Computed values

Within rev-vdW-DF2, AuF3 (C2/m) (on the lattice of CuF3) (remark: doubtful: a missing or small moment may come from starting with too little spin, or none) is found to have a n at 193 nm of 1.122 and an imaginary refractive index (193 nm) of 0.648.
Ta5V3 (P4/mmm, #123) was studied in r2SCAN, where its n at 193 nm equals 1.393.